{"formula": "amorphous In-Ga-Zn-O (In:Ga:Zn = 4:1:1)", "case": "O atom (bonded to 3 In and 1 Zn; 3.30 Å from the defect) at an O vacancy holding one H (charge +1; as H on metal; the missing O was bonded to 2 In and 2 Ga; nearest metals Ga at 1.8 Å, Ga at 2.0 Å, In at 2.3 Å, In at 2.4 Å and Ga at 3.4 Å)", "xc": "DFT-r2SCAN", "remark": "such values missed their lab check; a learned potential made the glass", "¹⁷O quadrupole coupling constant (C_Q) [MHz]": -2.21, "asymmetry parameter η of the electric field gradient tensor": 0.88}
{"formula": "In₂O₃ in the amorphous phase", "case": "In atom (bonded to 5 O; to 6 O without the defect; 3.97 Å from the defect) at interstitial H (charge -1; as H on metal; nearest metals In at 1.9 Å, In at 2.0 Å, In at 2.8 Å, In at 2.8 Å and In at 3.1 Å)", "xc": "DFT-r2SCAN", "remark": "such values missed their lab check, which had only other elements; a learned potential made the glass; usually not the lowest form at this charge; includes a lasting rearrangement of the glass", "¹¹⁵In quadrupolar coupling constant C_Q [MHz]": -226, "asymmetry parameter η of the electric field gradient tensor": 0.43}
{"formula": "splitting of CCHCHCCHO* into co-products CCHCHC* and HCO* on the (111) face of iridium", "xc": "harmonic transition-state theory on optB88-vdW//rev-vdW-DF2", "remark": "the same calculation in rev-vdW-DF2 missed its lab check on barriers", "base-10 logarithm of the forward reaction rate constant in s⁻¹ at 200 °C": 5.5, "base-10 logarithm of the forward reaction rate constant in s⁻¹ at 300 °C": 6.8, "base-10 logarithm of the forward reaction rate constant in s⁻¹ at 400 °C": 7.7, "common logarithm of the rate constant of the back reaction in s⁻¹ per site, at 300 °C and unit coverages": 3.9}
{"formula": "amorphous Ga-Zn mixed oxide with a molar Ga-to-Zn ratio of 1:2", "case": "Ga atom (bonded to 4 O; 3.27 Å from the defect) at interstitial H (charge +1; as a hydroxyl; nearest metals Zn at 2.3 Å, Ga at 2.4 Å, Ga at 2.8 Å, Zn at 3.0 Å and Zn at 3.1 Å)", "xc": "LAK on r²SCAN geometries", "remark": "such values missed their lab check; a learned potential made the glass; includes a lasting rearrangement of the glass", "C_Q (e²qQ/h) of ⁷¹Ga [MHz]": -20.4}
{"formula": "O vacancy near the amorphous HfO₂/amorphous In₂O₃ interface", "case": "2.0 Å into the amorphous HfO2 from interface 1, total charge 0, reaction: the O vacancy + H2 → 2 H on its cations", "xc": "DFT-HSE06", "remark": "one path at one site in one model; the H2 is bound to the site; more than one step, with one saddle converged; not checked against measurements", "ΔE_TS vs. neutral site + H₂(g) [eV]": 1.31}
{"formula": "gaseous GaCpMe", "case": "name: (cyclopentadienyl)(methyl)gallium", "xc": "ωB97M-V//ωB97X-D3(BJ)", "remark": "not checked against measurements", "vertical IE [eV]": 6.87, "adiabatic ionization potential [eV]": 5.33, "vertical electron affinity [eV]": 0.80, "adiabatic electron affinity (AEA) for forming the rearranged anion [eV]": 1.67, "VDE of the rearranged anion [eV]": 2.40}
{"formula": "Pca2₁ ZrO₂ with Y on 12.5% and Ta on 12.5% of the cation sites", "case": "zero stress, one Zr₂₄Y₄Ta₄O₆₄ special quasirandom structure (SQS)", "xc": "r²SCAN+rVV10", "average volume per cation [Å3]": 34.14, "avg. polar displacement of anions vs. ideal fluorite lattice sites [angstrom]": 0.284}
{"formula": "cubic rocksalt (B1) GaN with 8.33% antimony substitution on the cation sublattice", "case": "zero stress, one Ga₄₄Sb₄N₄₈ special quasirandom structure (SQS)", "xc": "DFT-PBEsol", "remark": "not checked against measurements", "lattice parameter a [angstrom]": 4.299}
{"formula": "Si₂H₆ adspecies on the Si termination of tetragonal WSi₂(112)", "xc": "RPBE//rev-vdW-DF2", "remark": "the same calculation in rev-vdW-DF2 missed its lab check", "ΔE_ads (negative for stable adsorption) [eV]": 0.20, "formation energy referenced to gas-phase SiH₄ and H₂ [eV]": 0.32}
{"formula": "SiH₃OC(CH₃)(CHC(CH₃)(O))(ads) → SiH₂OC(CH₃)(CHC(CH₃)(O))(ads) + H(ads) on CoSi₂(110) (Co/Si-terminated)", "xc": "rev-vdW-DF2", "remark": "not checked against measurements; a lower, chelated state may have been missed", "reaction energy with each species adsorbed separately [eV]": -1.00}
{"formula": "CF₃COOH on W(110) bearing a (2×1) half layer of O at threefold sites", "case": "molecular adsorption, coverage 0.88 nm⁻²", "xc": "r²SCAN+rVV10", "substrate deformation energy E_def,sub [eV]": 0.44, "adsorbate deformation energy [eV]": 3.58, "adsorbate-surface interaction energy relative to the deformed fragments [eV]": -5.54, "nonlocal correlation contribution to the adsorption energy (dispersion) [eV]": -0.53}
{"formula": "amorphous Si₃N₄ film surface with NH₂ and NH site densities of 4.3 and 4.3 nm⁻², respectively", "case": "bis(ethylcyclopentadienyl)ruthenium adsorbed on a full inhibitor layer of butyltrihydroxysilane (bound by Si(nBu)(OH)3 + NH2* → SiC4H11O3* + NH3; 3.4 per nm²), 1.16 nm² surface unit cell", "xc": "transition-state theory on rev-vdW-DF2//r²SCAN+rVV10", "remark": "not checked against measurements; one patch of a glass that a learned potential made; the slab has a lower form; with estimated vibrations", "E_a(molecular desorption, 250 °C) in the Arrhenius rate law [eV]": 0.75, "log10 of the rate coefficient for molecular desorption in s⁻¹ at 150 °C": 9.3, "log10 of the rate coefficient for molecular desorption in s⁻¹ at 250 °C": 11.0, "log10 of the rate coefficient for molecular desorption in s⁻¹ at 350 °C": 12.2}
{"formula": "amorphous SiO2 with 4.1 OH per nm²", "case": "MoO2Cl2 adsorbed on a full inhibitor layer of ethanol (bound by EtOH + OH* → C2H5O* + H2O; 3.4 per nm²), 1.45 nm² cell", "xc": "r²SCAN+rVV10", "remark": "one patch of a glass that a learned potential made; the slab has a lower form", "shortest Mo–O distance between the molecule and an inhibitor (Mo in the molecule, O in the inhibitor) [angstrom]": 3.42, "Mo height of the precursor above the pristine layer's top heavy atom [angstrom]": -0.3, "Bader charge of the adsorbate [e]": 0.00}
{"formula": "SiGe:Tl (F-43m, [Tl] = 1.5×10²¹ cm⁻³, 6.25% of the Si sublattice)", "case": "neutral dopants arranged periodically in an ordered alloy, fixed undoped r2SCAN cell, without spin-orbit interaction", "xc": "DFT-r2SCAN", "remark": "not checked against measurements", "depth of E_F below the valence-band edge for rigid undoped-host bands with the same hole count [eV]": 0.451, "rigid-band density of states at the Fermi level of the undoped host at the same hole concentration [per eV per cm³]": 5.5e+21}
{"formula": "Si at the coincidence interface of Mo(110) with O-terminated α-quartz SiO2(0001)", "case": "one solute atom per 1.19 nm², matched at 17:6 surface cells, rotated by 4.7°, SiO2 strained by -0.9% and -4.3%", "xc": "DFT-PBEsol", "remark": "not checked against measurements; an idealized interface, with no sites tried inside the SiO2; the partner has distorted", "E_seg at the most favorable segregation site, relative to a substitutional site in bulk Mo (negative if bound) [eV]": -0.65}
{"formula": "Ru(EtCp)2 adsorbed on Al-terminated RuAl(100) precovered with 14.9 Al per nm²", "case": "1.61 nm² surface supercell", "xc": "RPBE//rev-vdW-DF2", "remark": "the same calculation in rev-vdW-DF2 missed its lab check on clean surfaces; the layer is metastable", "ΔE_ads (negative for stable adsorption) [eV]": 0.40, "shift in adsorption energy vs. the clean surface (positive if weaker) [eV]": 0.11}
{"formula": "Langmuir–Hinshelwood reaction H₂(a) + F(a) → HF(a) + H(a) on the Si-terminated (011) face of PtSi (Miller indices for b < a < c)", "xc": "r²SCAN+rVV10//rev-vdW-DF2", "remark": "the same calculation in rev-vdW-DF2 missed its lab check", "activation barrier with respect to the separately adsorbed reactants [eV]": 1.66}
{"formula": "ZnInGaO₄", "sg": "R3m, no. 160", "case": "La substituting for Ga (La_Ga)", "xc": "r²SCAN with HSE06 band edges + a polaron self-interaction correction", "remark": "less sure for a partly filled d or f shell; the host's gap may be too narrow", "donor level (+1/0) above E_v [eV]": 0.44, "donor level (+1/0) below E_c [eV]": 2.59}
{"formula": "C adlayer on the Rh(211) surface", "case": "1.07 nm² surface supercell", "xc": "optB88-vdW//rev-vdW-DF2", "remark": "a forced packing, past saturation", "average formation energy per adsorbate with respect to CH₄ and H₂ gases, 16.9 adsorbates/nm² [eV]": 3.01}
{"formula": "monoclinic Ga₂O₃", "case": "Ag substituting for Ga (Ag_Ga), energetically preferred configuration in each charge state", "xc": "DFT-HSE06", "remark": "not checked against measurements", "V_rel (q = 0) [Å3]": 7.0}
{"formula": "pair of neutral Zr and Au atoms in vacuum", "case": "head-on approach along the lowest potential curve found, at the stated c.m. energy", "xc": "scalar-relativistic ωB97M-V", "remark": "not checked against measurements", "distance of closest approach at 1000 eV [angstrom]": 0.726, "distance of closest approach at 3000 eV [angstrom]": 0.530}
{"formula": "tetrakis(dimethylamido)hafnium adsorbed on bare Pd(111)", "case": "molecular adsorption, coverage 0.95 nm⁻²", "xc": "r²SCAN+rVV10", "remark": "this method missed its lab check", "binding energy to the surface (negative if bound) [eV]": -3.71}
{"formula": "clean Si(100)-p(2×2) surface with asymmetric dimers", "case": "O atom (bonded to H and O, and to Si of the surface) of intact adsorbed H2O2, surface coverage 0.85 nm⁻²", "xc": "HSE06 ΔSCF on r²SCAN+rVV10 geometries", "remark": "at best metastable, as a reacted form is lower; less sure, as electrons probably drifted into a level that the hole pulls down", "O 1s XPS binding energy referred to the vacuum level of the surface before adsorption and calibrated to a single measured peak [eV]": 539.92}
{"formula": "amorphous In-Ga-Zn oxide (In:Ga:Zn = 1:1:4)", "case": "O atom (bonded to 1 In and 3 Zn; 2.99 Å from the defect) at an O vacancy holding one H (charge -1; as H on metal; the missing O was bonded to 1 In, 1 Ga and 1 Zn; nearest metals Ga at 2.0 Å, In at 2.1 Å, Zn at 2.4 Å, In at 3.2 Å and Zn at 3.5 Å)", "xc": "DFT-r2SCAN", "remark": "such values missed their lab check; a learned potential made the glass; it may ionize in a larger cell; metals trap two of the electrons, and in HSE06 such forms are almost never as stable as charge +1", "¹⁷O quadrupole coupling constant (C_Q) [MHz]": -2.80, "asymmetry parameter η of the electric field gradient tensor": 0.75}
{"formula": "free-standing 2H-MoS₂ monolayer with an adsorbed Au atom", "xc": "dielectric-dependent range-separated hybrid r²SCAN", "remark": "such values missed their lab check", "donor level (+1/0) above E_v [eV]": 0.93, "donor level (+1/0) below E_c [eV]": 1.83, "CTL (+1/0) w.r.t. vacuum [eV]": -5.73, "acceptor level (0/-1) above E_v [eV]": 2.47, "acceptor level (0/-1) below E_c [eV]": 0.28, "CTL (0/-1) w.r.t. vacuum [eV]": -4.19}
{"formula": "gas-phase dissociative electron attachment e⁻ + TaCl3(NMe2) → TaCl3⁻ + NMe2", "xc": "ωB97M-V//ωB97X-D3(BJ)", "remark": "not checked against measurements; a ground state's spin is unsure", "reaction threshold energy from thermochemistry at 0 K [eV]": 2.43}
{"formula": "zinc-blende AlSb", "case": "O interstitial defect (Oᵢ), 1E20 defects/cc, defect charge -2, free-carrier scattering off", "xc": "PBEsol (partly with r²SCAN force constants) + T-matrix and Boltzmann transport", "remark": "the same calculation in r2SCAN missed its lab check on dopants that give free carriers; the defect's scattering is probably a little low", "κ_L (300 K, massless defect, IFC perturbation only) [W/mK]": 16.8}
{"formula": "interstitial molecular O₂ in amorphous gallium zinc oxide (Ga:Zn = 1:5)", "case": "at a site beside a void where it rests at charge 0 as a triplet O2 molecule, with O bonded to Zn at 2.44 Å, and O bonded to Zn at 2.40 Å", "xc": "HISS", "remark": "a learned potential made the glass; not checked against measurements, and a related check on crystals missed; one site in one model", "transition level (0/-2) below E_c [eV]": 1.43, "acceptor level (0/-1) below E_c [eV]": 1.55, "double acceptor level (-1/-2) below E_c [eV]": 1.31}
{"formula": "gas-phase dissociative ionization e⁻ + Te(OMe)2 → Te(OMe)⁺ + OCH3 + 2 e⁻", "xc": "ωB97M-V//ωB97X-D3(BJ)", "remark": "not checked against measurements", "reaction threshold energy from thermochemistry at 0 K [eV]": 10.64}
{"formula": "chlorine substituting for oxygen in amorphous indium gallium zinc oxide (In:Ga:Zn = 4:2:3)", "case": "nearest neighbors of the original O atom: Ga (1.82 Å), Zn (1.97 Å), Zn (2.02 Å), In (2.26 Å), E_F = E_C, vs. ½Cl₂ and ½O₂", "xc": "HSE06 (relaxed in HSE06)", "remark": "a learned potential made the glass; not checked against measurements; one site in one model; includes a lasting rearrangement of the glass", "ΔE_f (charge +1) [eV]": 1.97, "ΔE_f (charge -1) [eV]": 3.44}
{"formula": "the reaction Mo((CH3)3CN)N* → MoN* + (CH3)3CN* on Mo/N-terminated β-Mo2N(001)", "xc": "r²SCAN+rVV10//rev-vdW-DF2", "remark": "the same calculation in rev-vdW-DF2 missed its lab check; the program warned about an electronic state", "energy barrier for the surface reaction from the adsorbed initial state [eV]": 0.97}
{"formula": "decomposition of chemisorbed or physisorbed CH₃OH to surface-bound CH₃O and H on Ni/Si-terminated NiSi(111)", "xc": "r²SCAN+rVV10//rev-vdW-DF2", "remark": "the same calculation in rev-vdW-DF2 missed its lab check", "energy barrier for the surface reaction from the adsorbed initial state [eV]": 0.31, "energy of the activated complex relative to the reactant in the gas phase [eV]": -0.73}